Within r2SCAN meta-GGA, Ba2LaGaS5 (space group Pnma, no. 62) is found to have a volume of 27.3 A^3/atom.
FeSi3P5 (space group P1, no. 1) was studied in r²SCAN+rVV10, where its volume equals 15.8 A^3/atom.
Within HSE06 hybrid DFT, Mg2FeScMo2O8 (space group Pmma, no. 51) is found to have a volume of 11.2 A^3/atom.
Within r²SCAN+U, La2VO5 (space group P2_1/c, no. 14) is found to have a volume of 12.7 A^3/atom.
Mo3N4 (space group Pbcm) was studied in r2SCAN meta-GGA, where its volume equals 10.9 A^3/atom.
Within HSEsol, Li10Hg2S7 (space group Fmm2, no. 42) is found to have a volume of 17.6 A^3/atom.
Within r2SCAN meta-GGA, NiZn2Al (space group P2/m, no. 10) is found to have a volume of 13.1 A^3/atom.
Lu2CuFeO5 (space group P31m) was studied in r²SCAN+U, where its volume equals 13.1 A^3/atom.